Calculated properties

With binary-encounter-Bethe (BEB) theory on G0W0 levels//ωB97X-D3(BJ), we obtain for gaseous SnH(NH2)3 (name: triamidohydridotin) (remark: not checked against measurements) an electron-impact ionization rate coefficient (Maxwellian electrons, kT = 2 eV) of 4.2e-16 m³/s, an electron-impact ionization rate coefficient (Maxwellian electrons, kT = 3 eV) of 3.1e-15 m³/s, an electron-impact ionization rate coefficient (Maxwellian electrons, kT = 5 eV) of 1.9e-14 m³/s and an electron-impact ionization rate coefficient (Maxwellian electrons, kT = 10 eV) of 9.4e-14 m³/s. With binary-encounter-Bethe (BEB) theory on G0W0 levels//ωB97X-D3(BJ), we obtain for gaseous MnF3 (name: manganese trifluoride) (remark: not checked against measurements) an electron-impact ionization rate coefficient (Maxwellian electrons, kT = 2 eV) of 2.4e-17 m³/s, an electron-impact ionization rate coefficient (Maxwellian electrons, kT = 3 eV) of 3.8e-16 m³/s, an electron-impact ionization rate coefficient (Maxwellian electrons, kT = 5 eV) of 4.1e-15 m³/s and an electron-impact ionization rate coefficient (Maxwellian electrons, kT = 10 eV) of 3e-14 m³/s. With binary-encounter-Bethe (BEB) theory on G0W0 levels//ωB97X-D3(BJ), we obtain for gaseous InMe(NMe2) (name: (dimethylamido)(methyl)indium) (remark: not checked against measurements) an electron-impact ionization rate coefficient (Maxwellian electrons, kT = 2 eV) of 1e-15 m³/s, an electron-impact ionization rate coefficient (Maxwellian electrons, kT = 3 eV) of 5.8e-15 m³/s, an electron-impact ionization rate coefficient (Maxwellian electrons, kT = 5 eV) of 2.9e-14 m³/s and an electron-impact ionization rate coefficient (Maxwellian electrons, kT = 10 eV) of 1.3e-13 m³/s. With binary-encounter-Bethe (BEB) theory on G0W0 levels//ωB97X-D3(BJ), we obtain for gaseous SiBrI (name: bromoiodosilylene) (remark: not checked against measurements) an electron-impact ionization rate coefficient (Maxwellian electrons, kT = 2 eV) of 6.9e-16 m³/s, an electron-impact ionization rate coefficient (Maxwellian electrons, kT = 3 eV) of 5e-15 m³/s, an electron-impact ionization rate coefficient (Maxwellian electrons, kT = 5 eV) of 2.8e-14 m³/s and an electron-impact ionization rate coefficient (Maxwellian electrons, kT = 10 eV) of 1.2e-13 m³/s. With binary-encounter-Bethe (BEB) theory on G0W0 levels//ωB97X-D3(BJ), we obtain for gaseous SiMe4 (name: tetramethylsilane) (remark: not checked against measurements) an electron-impact ionization rate coefficient (Maxwellian electrons, kT = 2 eV) of 2.9e-16 m³/s, an electron-impact ionization rate coefficient (Maxwellian electrons, kT = 3 eV) of 2.8e-15 m³/s, an electron-impact ionization rate coefficient (Maxwellian electrons, kT = 5 eV) of 2.1e-14 m³/s and an electron-impact ionization rate coefficient (Maxwellian electrons, kT = 10 eV) of 1.1e-13 m³/s. Calculations on gaseous Si(allyl)(OMe)3 (name: (allyl)trimethoxysilane) with binary-encounter-Bethe (BEB) theory on G0W0 levels//ωB97X-D3(BJ) (remark: not checked against measurements) yield an electron-impact ionization rate coefficient (Maxwellian electrons, kT = 2 eV) of 4.6e-16 m³/s, an electron-impact ionization rate coefficient (Maxwellian electrons, kT = 3 eV) of 4.1e-15 m³/s, an electron-impact ionization rate coefficient (Maxwellian electrons, kT = 5 eV) of 2.9e-14 m³/s and an electron-impact ionization rate coefficient (Maxwellian electrons, kT = 10 eV) of 1.6e-13 m³/s. Calculations on gaseous RhBr(CO) (name: bromo(carbonyl)rhodium) with binary-encounter-Bethe (BEB) theory on Hartree-Fock orbitals with an ωB97M-V threshold (remark: not checked against measurements) yield an electron-impact ionization rate coefficient (Maxwellian electrons, kT = 2 eV) of 5.1e-16 m³/s. Calculations on gaseous WMe5 (name: pentamethyltungsten) with binary-encounter-Bethe (BEB) theory on G0W0 levels//ωB97X-D3(BJ) (remark: not checked against measurements) yield an electron-impact ionization rate coefficient (Maxwellian electrons, kT = 2 eV) of 1.1e-15 m³/s, an electron-impact ionization rate coefficient (Maxwellian electrons, kT = 3 eV) of 7.1e-15 m³/s, an electron-impact ionization rate coefficient (Maxwellian electrons, kT = 5 eV) of 4e-14 m³/s and an electron-impact ionization rate coefficient (Maxwellian electrons, kT = 10 eV) of 1.9e-13 m³/s. Calculations on gaseous Pd(CO)3 (name: tricarbonylpalladium) with binary-encounter-Bethe (BEB) theory on G0W0 levels//ωB97X-D3(BJ) (remark: not checked against measurements) yield an electron-impact ionization rate coefficient (Maxwellian electrons, kT = 2 eV) of 4.9e-16 m³/s, an electron-impact ionization rate coefficient (Maxwellian electrons, kT = 3 eV) of 3.4e-15 m³/s, an electron-impact ionization rate coefficient (Maxwellian electrons, kT = 5 eV) of 2e-14 m³/s and an electron-impact ionization rate coefficient (Maxwellian electrons, kT = 10 eV) of 9.9e-14 m³/s. Calculations on gaseous P(SH)3 (name: tris(sulfanyl)phosphine) with binary-encounter-Bethe (BEB) theory on G0W0 levels//ωB97X-D3(BJ) (remark: not checked against measurements) yield an electron-impact ionization rate coefficient (Maxwellian electrons, kT = 2 eV) of 7.4e-16 m³/s, an electron-impact ionization rate coefficient (Maxwellian electrons, kT = 3 eV) of 5.3e-15 m³/s, an electron-impact ionization rate coefficient (Maxwellian electrons, kT = 5 eV) of 3e-14 m³/s and an electron-impact ionization rate coefficient (Maxwellian electrons, kT = 10 eV) of 1.4e-13 m³/s. Calculations on gaseous N2 (name: nitrogen) with binary-encounter-Bethe (BEB) theory on G0W0 levels//ωB97X-D3(BJ) (remark: not checked against measurements) yield an electron-impact ionization rate coefficient (Maxwellian electrons, kT = 2 eV) of 5e-18 m³/s, an electron-impact ionization rate coefficient (Maxwellian electrons, kT = 3 eV) of 1e-16 m³/s, an electron-impact ionization rate coefficient (Maxwellian electrons, kT = 5 eV) of 1.4e-15 m³/s and an electron-impact ionization rate coefficient (Maxwellian electrons, kT = 10 eV) of 1.2e-14 m³/s. With binary-encounter-Bethe (BEB) theory on G0W0 levels//ωB97X-D3(BJ), we obtain for gaseous HfCl3(StBu) (name: (tert-butanethiolato)trichlorohafnium) (remark: not checked against measurements) an electron-impact ionization rate coefficient (Maxwellian electrons, kT = 2 eV) of 6.3e-16 m³/s, an electron-impact ionization rate coefficient (Maxwellian electrons, kT = 3 eV) of 5.7e-15 m³/s, an electron-impact ionization rate coefficient (Maxwellian electrons, kT = 5 eV) of 4e-14 m³/s and an electron-impact ionization rate coefficient (Maxwellian electrons, kT = 10 eV) of 2.1e-13 m³/s. Calculations on gaseous Ni(OH)(dmap) (name: (1-dimethylamino-2-propoxo)(hydroxo)nickel) with binary-encounter-Bethe (BEB) theory on Hartree-Fock orbitals with an ωB97M-V threshold (remark: not checked against measurements; its ionization threshold is unsure) yield an electron-impact ionization rate coefficient (Maxwellian electrons, kT = 2 eV) of 2.9e-16 m³/s, an electron-impact ionization rate coefficient (Maxwellian electrons, kT = 3 eV) of 2.6e-15 m³/s, an electron-impact ionization rate coefficient (Maxwellian electrons, kT = 5 eV) of 1.9e-14 m³/s and an electron-impact ionization rate coefficient (Maxwellian electrons, kT = 10 eV) of 1.1e-13 m³/s. Calculations on gaseous SOBr2 (name: thionyl bromide) with binary-encounter-Bethe (BEB) theory on G0W0 levels//ωB97X-D3(BJ) (remark: not checked against measurements) yield an electron-impact ionization rate coefficient (Maxwellian electrons, kT = 2 eV) of 3.1e-16 m³/s, an electron-impact ionization rate coefficient (Maxwellian electrons, kT = 3 eV) of 2.8e-15 m³/s, an electron-impact ionization rate coefficient (Maxwellian electrons, kT = 5 eV) of 1.8e-14 m³/s and an electron-impact ionization rate coefficient (Maxwellian electrons, kT = 10 eV) of 9.4e-14 m³/s. Calculations on gaseous SiF2(OtBu) (name: (tert-butoxo)difluorosilicon) with binary-encounter-Bethe (BEB) theory on G0W0 levels//ωB97X-D3(BJ) (remark: not checked against measurements) yield an electron-impact ionization rate coefficient (Maxwellian electrons, kT = 2 eV) of 2.1e-16 m³/s, an electron-impact ionization rate coefficient (Maxwellian electrons, kT = 3 eV) of 2.1e-15 m³/s, an electron-impact ionization rate coefficient (Maxwellian electrons, kT = 5 eV) of 1.6e-14 m³/s and an electron-impact ionization rate coefficient (Maxwellian electrons, kT = 10 eV) of 9.9e-14 m³/s. With binary-encounter-Bethe (BEB) theory on G0W0 levels//ωB97X-D3(BJ), we obtain for gaseous Ge(SH)2 (name: bis(sulfanyl)germanium) (remark: not checked against measurements) an electron-impact ionization rate coefficient (Maxwellian electrons, kT = 2 eV) of 6.1e-16 m³/s, an electron-impact ionization rate coefficient (Maxwellian electrons, kT = 3 eV) of 4.4e-15 m³/s, an electron-impact ionization rate coefficient (Maxwellian electrons, kT = 5 eV) of 2.5e-14 m³/s and an electron-impact ionization rate coefficient (Maxwellian electrons, kT = 10 eV) of 1.1e-13 m³/s. With binary-encounter-Bethe (BEB) theory on G0W0 levels//ωB97X-D3(BJ), we obtain for gaseous GeBr2I2 (name: dibromodiiodogermane) (remark: not checked against measurements) an electron-impact ionization rate coefficient (Maxwellian electrons, kT = 2 eV) of 9.1e-16 m³/s, an electron-impact ionization rate coefficient (Maxwellian electrons, kT = 3 eV) of 7.1e-15 m³/s, an electron-impact ionization rate coefficient (Maxwellian electrons, kT = 5 eV) of 4.3e-14 m³/s and an electron-impact ionization rate coefficient (Maxwellian electrons, kT = 10 eV) of 1.9e-13 m³/s. With binary-encounter-Bethe (BEB) theory on G0W0 levels//ωB97X-D3(BJ), we obtain for gaseous GeOCl (name: chlorooxogermanium) (remark: not checked against measurements) an electron-impact ionization rate coefficient (Maxwellian electrons, kT = 2 eV) of 1.5e-16 m³/s, an electron-impact ionization rate coefficient (Maxwellian electrons, kT = 3 eV) of 1.5e-15 m³/s, an electron-impact ionization rate coefficient (Maxwellian electrons, kT = 5 eV) of 1e-14 m³/s and an electron-impact ionization rate coefficient (Maxwellian electrons, kT = 10 eV) of 5.6e-14 m³/s. Calculations on gaseous W(NtBu)2(NMe2)2 (name: bis(tert-butylimido)bis(dimethylamido)tungsten (BTBMW)) with binary-encounter-Bethe (BEB) theory on G0W0 levels//ωB97X-D3(BJ) (remark: not checked against measurements) yield an electron-impact ionization rate coefficient (Maxwellian electrons, kT = 2 eV) of 2e-15 m³/s, an electron-impact ionization rate coefficient (Maxwellian electrons, kT = 3 eV) of 1.3e-14 m³/s, an electron-impact ionization rate coefficient (Maxwellian electrons, kT = 5 eV) of 7.7e-14 m³/s and an electron-impact ionization rate coefficient (Maxwellian electrons, kT = 10 eV) of 3.8e-13 m³/s. With binary-encounter-Bethe (BEB) theory on G0W0 levels//ωB97X-D3(BJ), we obtain for gaseous InH2(NEtMe) (name: (ethylmethylamido)dihydridoindium) (remark: not checked against measurements) an electron-impact ionization rate coefficient (Maxwellian electrons, kT = 2 eV) of 6.1e-16 m³/s, an electron-impact ionization rate coefficient (Maxwellian electrons, kT = 3 eV) of 4.2e-15 m³/s, an electron-impact ionization rate coefficient (Maxwellian electrons, kT = 5 eV) of 2.5e-14 m³/s and an electron-impact ionization rate coefficient (Maxwellian electrons, kT = 10 eV) of 1.2e-13 m³/s. Calculations on gaseous ScBr (name: scandium monobromide) with binary-encounter-Bethe (BEB) theory on G0W0 levels//ωB97X-D3(BJ) (remark: not checked against measurements; a ground state's spin is unsure) yield an electron-impact ionization rate coefficient (Maxwellian electrons, kT = 2 eV) of 1.5e-15 m³/s, an electron-impact ionization rate coefficient (Maxwellian electrons, kT = 3 eV) of 7.1e-15 m³/s, an electron-impact ionization rate coefficient (Maxwellian electrons, kT = 5 eV) of 2.9e-14 m³/s and an electron-impact ionization rate coefficient (Maxwellian electrons, kT = 10 eV) of 1e-13 m³/s. Calculations on gaseous CoCl2(OH2) (name: aquadichlorocobalt) with binary-encounter-Bethe (BEB) theory on G0W0 levels//ωB97X-D3(BJ) (remark: not checked against measurements) yield an electron-impact ionization rate coefficient (Maxwellian electrons, kT = 2 eV) of 2.6e-16 m³/s, an electron-impact ionization rate coefficient (Maxwellian electrons, kT = 3 eV) of 2.3e-15 m³/s, an electron-impact ionization rate coefficient (Maxwellian electrons, kT = 5 eV) of 1.6e-14 m³/s and an electron-impact ionization rate coefficient (Maxwellian electrons, kT = 10 eV) of 8.3e-14 m³/s. With binary-encounter-Bethe (BEB) theory on G0W0 levels//ωB97X-D3(BJ), we obtain for gaseous WCl5(OSiMe3) (name: pentachloro(trimethylsiloxo)tungsten) (remark: not checked against measurements) an electron-impact ionization rate coefficient (Maxwellian electrons, kT = 2 eV) of 7.1e-16 m³/s, an electron-impact ionization rate coefficient (Maxwellian electrons, kT = 3 eV) of 6.7e-15 m³/s, an electron-impact ionization rate coefficient (Maxwellian electrons, kT = 5 eV) of 4.8e-14 m³/s and an electron-impact ionization rate coefficient (Maxwellian electrons, kT = 10 eV) of 2.6e-13 m³/s. Calculations on gaseous Sn(allyl) (name: (allyl)tin) with binary-encounter-Bethe (BEB) theory on G0W0 levels//ωB97X-D3(BJ) (remark: not checked against measurements) yield an electron-impact ionization rate coefficient (Maxwellian electrons, kT = 2 eV) of 1.7e-15 m³/s, an electron-impact ionization rate coefficient (Maxwellian electrons, kT = 3 eV) of 8.1e-15 m³/s, an electron-impact ionization rate coefficient (Maxwellian electrons, kT = 5 eV) of 3.4e-14 m³/s and an electron-impact ionization rate coefficient (Maxwellian electrons, kT = 10 eV) of 1.3e-13 m³/s. Calculations on gaseous Ru(OMe) (name: methoxoruthenium) with binary-encounter-Bethe (BEB) theory on G0W0 levels//ωB97X-D3(BJ) (remark: not checked against measurements) yield an electron-impact ionization rate coefficient (Maxwellian electrons, kT = 2 eV) of 1.2e-15 m³/s, an electron-impact ionization rate coefficient (Maxwellian electrons, kT = 3 eV) of 6.3e-15 m³/s, an electron-impact ionization rate coefficient (Maxwellian electrons, kT = 5 eV) of 2.9e-14 m³/s and an electron-impact ionization rate coefficient (Maxwellian electrons, kT = 10 eV) of 1.1e-13 m³/s. Calculations on gaseous GeH(OMe)2 (name: hydridodimethoxogermanium) with binary-encounter-Bethe (BEB) theory on G0W0 levels//ωB97X-D3(BJ) (remark: not checked against measurements) yield an electron-impact ionization rate coefficient (Maxwellian electrons, kT = 2 eV) of 3.5e-16 m³/s, an electron-impact ionization rate coefficient (Maxwellian electrons, kT = 3 eV) of 2.7e-15 m³/s, an electron-impact ionization rate coefficient (Maxwellian electrons, kT = 5 eV) of 1.7e-14 m³/s and an electron-impact ionization rate coefficient (Maxwellian electrons, kT = 10 eV) of 9e-14 m³/s. With binary-encounter-Bethe (BEB) theory on G0W0 levels//ωB97X-D3(BJ), we obtain for gaseous TiCl2(NMe2) (name: dichloro(dimethylamido)titanium) (remark: not checked against measurements) an electron-impact ionization rate coefficient (Maxwellian electrons, kT = 2 eV) of 4.8e-16 m³/s, an electron-impact ionization rate coefficient (Maxwellian electrons, kT = 3 eV) of 3.9e-15 m³/s, an electron-impact ionization rate coefficient (Maxwellian electrons, kT = 5 eV) of 2.6e-14 m³/s and an electron-impact ionization rate coefficient (Maxwellian electrons, kT = 10 eV) of 1.3e-13 m³/s. Calculations on gaseous PI (name: phosphorus monoiodide) with binary-encounter-Bethe (BEB) theory on G0W0 levels//ωB97X-D3(BJ) (remark: not checked against measurements) yield an electron-impact ionization rate coefficient (Maxwellian electrons, kT = 2 eV) of 5.6e-16 m³/s, an electron-impact ionization rate coefficient (Maxwellian electrons, kT = 3 eV) of 3.9e-15 m³/s, an electron-impact ionization rate coefficient (Maxwellian electrons, kT = 5 eV) of 2.1e-14 m³/s and an electron-impact ionization rate coefficient (Maxwellian electrons, kT = 10 eV) of 8.8e-14 m³/s. Calculations on gaseous SeMePh (name: methyl(phenyl)selenium) with binary-encounter-Bethe (BEB) theory on G0W0 levels//ωB97X-D3(BJ) (remark: not checked against measurements) yield an electron-impact ionization rate coefficient (Maxwellian electrons, kT = 2 eV) of 1.1e-15 m³/s, an electron-impact ionization rate coefficient (Maxwellian electrons, kT = 3 eV) of 6.9e-15 m³/s, an electron-impact ionization rate coefficient (Maxwellian electrons, kT = 5 eV) of 3.7e-14 m³/s and an electron-impact ionization rate coefficient (Maxwellian electrons, kT = 10 eV) of 1.7e-13 m³/s. With binary-encounter-Bethe (BEB) theory on Hartree-Fock orbitals with an ωB97M-V threshold, we obtain for gaseous CoI(CO) (name: carbonyliodocobalt) (remark: not checked against measurements; its ionization threshold is unsure) an electron-impact ionization rate coefficient (Maxwellian electrons, kT = 2 eV) of 7.8e-16 m³/s, an electron-impact ionization rate coefficient (Maxwellian electrons, kT = 3 eV) of 4.7e-15 m³/s, an electron-impact ionization rate coefficient (Maxwellian electrons, kT = 5 eV) of 2.3e-14 m³/s and an electron-impact ionization rate coefficient (Maxwellian electrons, kT = 10 eV) of 9.5e-14 m³/s. With binary-encounter-Bethe (BEB) theory on G0W0 levels//ωB97X-D3(BJ), we obtain for gaseous SnMe(NMe2)3 (name: tris(dimethylamido)(methyl)tin) (remark: not checked against measurements) an electron-impact ionization rate coefficient (Maxwellian electrons, kT = 2 eV) of 1.4e-15 m³/s, an electron-impact ionization rate coefficient (Maxwellian electrons, kT = 3 eV) of 8.8e-15 m³/s, an electron-impact ionization rate coefficient (Maxwellian electrons, kT = 5 eV) of 5e-14 m³/s and an electron-impact ionization rate coefficient (Maxwellian electrons, kT = 10 eV) of 2.5e-13 m³/s. Calculations on gaseous W(N2) (name: (dinitrogen)tungsten) with binary-encounter-Bethe (BEB) theory on G0W0 levels//ωB97X-D3(BJ) (remark: not checked against measurements; a ground state's spin is unsure) yield an electron-impact ionization rate coefficient (Maxwellian electrons, kT = 2 eV) of 2.1e-15 m³/s, an electron-impact ionization rate coefficient (Maxwellian electrons, kT = 3 eV) of 9.1e-15 m³/s, an electron-impact ionization rate coefficient (Maxwellian electrons, kT = 5 eV) of 3.4e-14 m³/s and an electron-impact ionization rate coefficient (Maxwellian electrons, kT = 10 eV) of 1.1e-13 m³/s.